DFT results

With r2SCAN on HSE06 geometries, we obtain for F on C's site next to Si on C's site in 4H-SiC (space group P63mc) (4H polytype, charge 0, spin 1/2, on the quasi-cubic site of C and the quasi-cubic site of C, about C1 symmetry, nucleus: Si with 3 C at 1.86 to 1.88 Å, with the most spin) (remark: the isotropic part lacks core polarization) an isotropic ²⁹Si hyperfine coupling a of -460 MHz and an axial ²⁹Si hyperfine coupling b (A∥ = a + 2b) of -55.6 MHz. With r2SCAN on HSE06 geometries, we obtain for Bi on Si's site next to interstitial N in diamond cubic Si (space group Fd-3m) (charge +1, spin 1/2, about Cs symmetry, nucleus: Si with 4 Si at 2.36 Å, 9.56 Å from the atom with the most spin) (remark: sensitive to the k-mesh; the isotropic part lacks core polarization) an isotropic ²⁹Si hyperfine coupling a of -18.9 MHz and an axial ²⁹Si hyperfine coupling b (A∥ = a + 2b) of -2.15 MHz. With r2SCAN on HSE06 geometries, we obtain for the iridium interstitial (Ir_{i}) in beta-silicon nitride (space group P6_3/m) (charge -2, spin 1/2, about C3h symmetry, nucleus: Si with 4 N at 1.71 to 1.74 Å, 3.98 Å from the atom with the most spin, mean of 6 alike) (remark: this charge is never the stable one; the isotropic part lacks core polarization) an isotropic ²⁹Si hyperfine coupling a of 1.08 MHz and an axial ²⁹Si hyperfine coupling b (A∥ = a + 2b) of -0.34 MHz. Calculations on the tungsten interstitial (W_{i}) in zinc blende SiGe (an ordered alloy, charge +1, spin 1/2, about C3v symmetry, nucleus: Si with 4 Ge at 2.40 to 2.41 Å, 6.04 Å from the atom with the most spin, mean of 3 alike) with r2SCAN on HSE06 geometries (remark: sensitive to the k-mesh; the isotropic part lacks core polarization) yield an isotropic ²⁹Si hyperfine coupling a of -6.36 MHz and an axial ²⁹Si hyperfine coupling b (A∥ = a + 2b) of -1.32 MHz. With DD-PBE0 on HSE06 geometries, we obtain for a tin–magnesium defect pair (Sn_{Si}–Mg_{Si}) in alpha-quartz silica (charge -1, spin 1/2, about C1 symmetry, nucleus: Si with 4 O at 1.61 to 1.62 Å, 5.42 Å from the atom with the most spin) (remark: HSE06, which gave the structure, may spread the hole too far; the isotropic part lacks core polarization) an isotropic ²⁹Si hyperfine coupling a of 0.56 MHz and an axial ²⁹Si hyperfine coupling b (A∥ = a + 2b) of -0.17 MHz.